When Hf₂NiSi₂ in C2/m is calculated with r²SCAN+rVV10, the density of states within about 0.2 eV of the Fermi energy is 0.512 states/eV per atom.